DFT results

Calculations on tetragonal (P4mm) PbTiO3(001) sandwiched between short-circuited Pt(001) electrodes (17 cation planes thick, ending in PbO, fcc Pt strained to fit the film, abrupt single-domain model, with Ca in place of all the outermost cations at its top interface) with r²SCAN+rVV10 (remark: not checked against measurements; carriers spilled into the film in r2SCAN+rVV10, so barriers and fields reflect a pinned band edge, not the interface) yield a difference in electron barrier height averaged over both contacts (upward minus downward polarisation) of -0.96 eV and a bias V_TE on the top electrode for degenerate ±P states (linear approximation) of -0.62 V.
With harmonic transition-state theory on optB88-vdW//rev-vdW-DF2, we obtain for the reaction Al(EtCp)Cl2* → AlCl2* + (EtCp)* on Al/Ir-terminated IrAl(110) (remark: the same calculation in rev-vdW-DF2 missed its lab check on barriers) a decadic logarithm of the forward rate coefficient in s⁻¹ at 200 °C of 8.0, a decadic logarithm of the forward rate coefficient in s⁻¹ at 300 °C of 9.1, a decadic logarithm of the forward rate coefficient in s⁻¹ at 400 °C of 9.8, a log10 of the reverse reaction rate per site in s⁻¹ at unit coverages and 300 °C of 6.8 and a log10 of the reaction probability per incident gas molecule at 300 °C of 0.0.
With RPBE on rescaled r²SCAN geometries, we obtain for the I interstitial in Rh [Fm-3m] (most stable configuration, I chemical potential from HI (reactant) and H2 (product)) (remark: not checked against measurements; the small cell strains the interstitial, raising its energy) an energy of solution ΔE_sol (ZPE not included) of 7.98 eV and a solution energy E_sol with r²SCAN ZPE of 8.02 eV.
Calculations on an O atom (neighbours Zn at 1.96 Å (which has 4 O), In at 2.18 Å (4 O), In at 2.19 Å (3 O), In at 2.22 Å (5 O); 3.36 Å from the defect) at an O vacancy holding one H (charge 0; as H on metal; the missing O was bonded to 2 In and 1 Zn; nearest metals In at 1.9 Å, In at 2.2 Å, Zn at 2.4 Å, Ga at 3.4 Å and Ga at 3.6 Å) in amorphous InGaZnO4 with DFT-r2SCAN (remark: a learned potential made the glass; it may ionize in a larger cell; this form is never the stable one in HSE06) yield a l = 0 component of the spin population in the atom's PAW augmentation sphere of 0.011 electrons and an α minus β p-electron population in the atom's PAW sphere of 0.059 electrons.
Calculations on In-substituted wurtzite AlN (41.7% cation-site substitution) (fully relaxed, single Al28In20N48 SQS, single domain) with DFT-PBEsol (remark: the same calculation in r2SCAN+rVV10 missed its lab check) yield a d33 of 6.1 pm/V, a d31 of -2.9 pm/V, a d15 of -5.3 pm/V and a d33,f with in-plane substrate clamping, along c of 4.20 pm/V.
With scalar-relativistic Hartree-Fock, we obtain for a free pair of neutral aluminum and rhodium atoms (lowest state found, referenced to the free atoms) (remark: not checked against measurements) an interaction potential at an internuclear distance of 0.5 Å of 1114.6 eV, an interaction potential at an internuclear distance of 0.6 Å of 635.0 eV, an interaction potential at an internuclear distance of 0.7 Å of 384.8 eV, an interaction potential at an internuclear distance of 0.8 Å of 242.1 eV, an interaction potential at an internuclear distance of 0.9 Å of 154.4 eV and an interaction potential at an internuclear distance of 1 Å of 97.90 eV.
With rev-vdW-DF2 with HSE06 band edges, we obtain for Nb at the Ti position in Pb2ZrTiO6 [R3m] (Δμ_i = 0 for all elements, relative to the elemental phases) (remark: not checked against measurements) an E_form (E_F at midgap) of 0.51 eV and a defect charge state q (E_F at midgap) of 1 e.
Calculations on the gas-phase reaction Hf(CH3O)3Cp + cyclo[CH2SiH2CH2SiH2] → Hf(CH2SiH2CH2SiH2OCH3)(CH3O)2Cp (second reactant: a molecular model of a carbosilane ring of two Si; surface modeled: a low-k organosilicate) with transition-state theory with Eckart tunneling on ωB97M-V//ωB97X-D3(BJ) (remark: not checked against measurements) yield a log10 of the ratio of reaction rate to collision rate at 100 °C in the high-pressure limit of -14.1, a log10 of the ratio of reaction rate to collision rate at 200 °C in the high-pressure limit of -12.7, a log10 of the ratio of reaction rate to collision rate at 300 °C in the high-pressure limit of -11.8 and a log10 of the ratio of reaction rate to collision rate at 400 °C in the high-pressure limit of -11.1.
Calculations on an isolated pair of neutral He and Co atoms (lowest electronic state found, relative to the separate atoms) with scalar-relativistic r²SCAN (remark: not checked against measurements) yield an interaction potential at an internuclear distance of 0.05 Å of 10722.4 eV, an interaction potential at an internuclear distance of 0.07 Å of 6760.0 eV, an interaction potential at an internuclear distance of 0.1 Å of 3984.9 eV, an interaction potential at an internuclear distance of 0.125 Å of 2802.0 eV, an interaction potential at an internuclear distance of 0.15 Å of 2067.8 eV and an interaction potential at an internuclear distance of 0.2 Å of 1218.4 eV.
With r²SCAN+rVV10, we obtain for Mo(CO)6 adsorbed on a full inhibitor layer of pivalic acid (bound by tBuCOOH + NH2* → C5H9O2* + NH3; 3.4 per nm²), less one molecule per cell, on amorphous Si3N4 surface with 4.3 NH2 nm⁻² and 4.3 NH nm⁻² (lateral cell area: 1.16 nm²) (remark: one patch of a glass that a learned potential made; the slab has a lower form) a shortest distance from the molecule's O to the surface's H of 2.38 Å, a height of the precursor Mo atom above the topmost heavy atom of the undisturbed layer of 0.9 Å and an adsorbate net charge from Bader analysis of -0.03 e.
Calculations on Mo on Si's site in diamond cubic Si [Fd-3m] (charge -1, spin 1/2, about D2d symmetry, nucleus: Si with 4 Si at 2.35 to 2.36 Å, 5.94 Å from the atom with the most spin, mean of 4 alike) with r²SCAN on HSE06 geometries (remark: the isotropic part lacks core polarization) yield an isotropic HFCC of ²⁹Si of -1.56 MHz and an anisotropic part b of the silicon-29 hyperfine interaction (where A∥ = a + 2b) of -0.45 MHz.
With HSE06 on r²SCAN geometries, we obtain for an In atom (bonded to 6 O; 3.80 Å from the defect) at interstitial H (charge +1; as a hydroxyl; nearest metals In at 2.6 Å, In at 2.8 Å, In at 2.9 Å, In at 3.2 Å and In at 3.3 Å) in amorphous In2O3 (remark: such values missed their lab check, which had only other elements; a learned potential made the glass) a ¹¹⁵In NQCC (C_Q) of -145 MHz.
With DD-RSH-CAM + a hydrogenic model with r²SCAN's band mass, we obtain for the Na interstitial in anatase TiO2 (remark: a lower state may be missing; this method missed its lab check) a (1+/0) level relative to the valence band maximum of 4.66 eV and a (1+/0) level's depth below the conduction band minimum of 0.00 eV.
With rev-vdW-DF2 with spin-orbit coupling, we obtain for a MoS2/WS2/MoS2 sandwich structure in the AbA/BcB/CbC configuration (bottom/middle/top) (atomic planes listed from the bottom, A/B/C for anions, layers strained to share one in-plane unit cell) (remark: not checked against measurements) a proportion of the conduction-band-edge state localised in layer 2 from the bottom of 32 % and a proportion of the conduction-band-edge state localised in layer 3 from the bottom of 21 %.
With PBE0-D3(BJ)//ωB97X-D3(BJ), we obtain for dissociative electron attachment to gas-phase AuI producing Au⁻ and I (remark: not checked against measurements; includes a large, rough spin-orbit shift) a thermochemical threshold at 0 K of 0.28 eV.
With DFT-r2SCAN, we obtain for a Zn atom (bonded to 4 O; 3.06 Å from the defect) at interstitial H (charge -1; as a hydroxyl; nearest metals Ga at 2.3 Å, Ga at 2.5 Å, Ga at 2.6 Å, Zn at 3.1 Å and Zn at 3.1 Å) in amorphous oxide of Ga and Zn in the atomic ratio 1:2 (remark: such values missed their lab check; a learned potential made the glass; metals trap two of the electrons, and in HSE06 such forms are almost never as stable as charge +1) a ⁶⁷Zn quadrupole coupling constant (C_Q) of -12.4 MHz and an EFG asymmetry parameter η of 0.80.
Calculations on the Si vacancy in zinc-blende SiGe [F-43m] (alloy with ordered site occupancy, spin-only moment 3 μ_B at charge state -1, 2 μ_B at charge state -2) with HISS (remark: the spin is unsure; the carrier changes its orbital on the way; such barriers missed their lab check, and real ones can be far lower) yield a non-radiative electron-capture barrier by Marcus theory, starting from charge state -1 of 0.00 eV and a hole capture barrier from Marcus theory (initial charge state -2) of 1.30 eV.
Calculations on In on B's site in cubic BAs [F-43m] (with the pure elements as reservoirs) with rev-vdW-DF2 with HSE06 band edges (remark: not converged with the cell's size; not checked against measurements) yield an E_form (E_F at midgap) of 3.24 eV and a defect charge state q (E_F at midgap) of 0.00 e.
With ωB97M-V/SMD//B3LYP-D4 with no outer waters, we obtain for the aqueous conversion of [TiCl2(H2O)4]⁺ (octahedral, doublet) to [TiCl2(H2O)5]⁺ (pentagonal bipyramidal, doublet) (balanced with H2O(l)) (remark: not checked against measurements) a standard free energy change ΔG° at 25 °C of 31.3 kJ/mol.
With B2GP-PLYP-D3(BJ)//ωB97X-D3(BJ), we obtain for the gas-phase dissociation GaH3(AsH3) → GaH3 + AsH3 (remark: not checked against measurements) a bond dissociation energy (BDE) at 0 K of 0.42 eV.
Calculations on C at the symmetric Σ9 (221)[1-10] tilt GB in Ir (fcc) (interstitial solute, 4.51×10¹⁴ atoms/cm²) with PBEsol + Landauer transport (remark: the same calculation in r2SCAN missed its lab check on pure metals' clean boundaries; may not be converged) yield a segregation-induced change in GB specific resistance of 0.118 fΩ m², an area-specific resistance of 0.729 fΩ m², a mean electron reflection probability of 59.0 % and a Landauer–Büttiker conductance per unit area of 0.8096 ×10¹⁵ S/m².
With HSE06 ΔSCF on r²SCAN+rVV10 geometries, we obtain for a surface Hf atom (bonded to 6 O, and to O of the adsorbate; 1.8 Å below the adsorbate-free surface's top heavy atom; one of 2 alike) beside reacted acetic acid (split into C2H3O2 (on Hf) and H (on O)) on hydroxylated m-HfO2(-111) slab with 2.3 singly coordinated and 2.3 bridge-bonded OH groups per nm² of surface (surface coverage 0.76 nm⁻²) (remark: its lab check passed, but had no case like this; other products may be lower; less sure for a transition metal in a compound) a XPS chemical shift of Hf 4f7/2 from the substrate component of 0.14 eV.
With ωB97X-D3(BJ), we obtain for the addition MoOCl4(g) + N2H4(g) → Mo(NH2NH)(OH)Cl4(g) a H–N distance in the product (broken bond) of 4.14 Å, a BO_Mayer(H–N) of the broken bond in the product of 0.00, a r(Mo–N) for the bond formed in the product of 2.05 Å, a Mo-N Mayer BO (bond formed, product) of 1.53, a r(H–O) for the bond formed in the product of 0.97 Å and a H-O Mayer BO (bond formed, product) of 0.91.
Calculations on an ordered monolayer of the carboxylic acid C11H5F17O2 (R-COOH → RCOO* + ½ H2, R = 1H,1H,2H,2H-perfluorodecyl) on pristine Cu(100) (2.63 molecules/nm², 1 per cell) with rev-vdW-DF2 (remark: this kind of calculation missed its lab check; such tilts were far too large) yield a chain tilt with respect to the substrate normal of 51 degrees.